A neutral Au-on-Zn antisite defect (Au_{Zn}) in Au2AgZn intermetallic (#123) (32-atom supercell, elemental reference states) was studied in r2SCAN, where its E_f equals 0.65 eV.
Within r2SCAN, a (1 0 0) slab of barium nickel gold phosphide BaNiAuP (#129) (film 7.7 angstroms in thickness) is found to have a workfunction of 3.38 eV.
A (11-20) slab of potassium scandium selenide KScSe2 (#164) (film 13.7 angstroms in thickness) was studied in PBEsol, where its E_vac − E_CBM equals 3.03 eV.
the strontium magnesium aluminum nitride SrMg2Al2N4 (#8) was studied in PET-OMAD-S (machine-learned potential), where its volume equals 12.3 Å3/atom.